DFT results

Task: estimate the r2SCAN result for Ag2CdSiSe4 (space group I-42m) (-1% uniaxial strain along [001]).
Answer: frequency of the lowest Γ-point optical mode (negative values denote imaginary frequencies) 26.51 cm^-1

Task: estimate the PBEsol result for BeCu2 (space group I4/mmm, tetragonal).
Answer: formation energy -0.08 eV per atom

Task: estimate the r2SCAN result for RbCa2Cl5 (space group Immm, orthorhombic).
Answer: average volume per atom 27.2 Å^3/atom

Q: What does DSH give for GaAlBP3 (space group P3m1, trigonal) (under biaxial strain of +1.5% in the (0001) plane, other dimensions fixed)?
A: The calculated band gap E_g is 1.75 eV.

Q: What does r2SCAN give for silver gallium oxide (space group I-42d, tetragonal) (ε_[110] = +1.2%, uniaxial)?
A: The strain energy is 0.452 meV/atom and the stress along the uniaxial loading direction (positive for tension) is 0.888 GPa.

Task: estimate the PET-OMAD-S (machine-learned potential) result for Pb3CdSTe3 (space group R3m, rhombohedral).
Answer: formation energy -0.38 eV per atom

Q: What does r2SCAN give for HfNb2TaN4 (space group P3m1, trigonal)?
A: The electronic DOS in a window of about ±0.2 eV centered on the Fermi energy is 0.191 states/eV per atom.

Task: estimate the HISS result for Co8B3C (space group P422, tetragonal) (remark: doubtful: the cell isn't fully relaxed).
Answer: calculated band gap E_g 0.00 eV

Task: estimate the DSH result for Cs2SnSb2 (space group Ibam).
Answer: calculated band gap E_g 1.63 eV

Q: What does PET-OMat-S+D3(BJ) (machine-learned potential) give for LaAuSe2 (space group Pnnm, orthorhombic) (biaxially strained by -1.5% in the (010) plane) (remark: without LO-TO splitting)?
A: The maximum zone-center phonon frequency (no LO-TO splitting) is 224 cm^-1.

Task: estimate the Stillinger-Weber (force field) result for hawleyite (cadmium sulfide) (strained +4.5% in shear between [001] and [110]).
Answer: strain energy 7.305 meV/atom and tangential stress 2.092 GPa

Task: estimate the LDA result for MoVSi (space group P4/nmm, tetragonal).
Answer: electronic DOS in a window of about ±0.2 eV centered on the Fermi energy 0.685 states/eV per atom

Task: estimate the r2SCAN result for Sn2Ge3SeTe4 (space group R3m, rhombohedral).
Answer: directionally averaged hole effective mass (harmonic mean) 0.367 m_e

Task: estimate the BLYP result for LaNaOTe (space group P4/nmm, tetragonal).
Answer: average high-frequency dielectric constant 5.890, static refractive index n(0) averaged over directions 2.427 and linear birefringence (e-ray index minus o-ray index) -0.105

Task: estimate the PET-OMat-S (machine-learned potential) result for Cs2PuBr3Cl3 (space group P1).
Answer: G_Hill 2.50 GPa, Young's modulus (Voigt–Reuss–Hill average) 6.75 GPa, highest Gamma-point phonon wavenumber of the calculated cell 261.1 cm^-1, Cs2PuCl6–Cs2PuBr6 mixing energy (P-3m1 endmembers as reference) 2.396 meV/atom, VRH Poisson's ratio 0.349 and speed of sound (longitudinal, polycrystalline) 1.617 km s⁻¹

Task: estimate the vdW-DF-C09 result for PtPdGeSi (space group Pmn2_1, orthorhombic).
Answer: calculated band gap E_g 0.00 eV